C-substituted GaAs (F-43m, As-site dopant fraction 6.25%, dopant concentration 1.4×10²¹ cm⁻³), periodically doped with neutral impurities, r2SCAN cell parameters from before doping, excluding SOC / r2SCAN (remark: not checked against measurements) / Fermi velocity relative to that of the undoped band, corrected for supercell zone folding 0.96 / spectral weight of the band crossing E<sub>F</sub> after unfolding 93 % / relative C weight in the band's Fermi-surface states 2.3 % / projection of the pristine host band onto the atom the dopant replaces, at the Fermi surface 4.5 %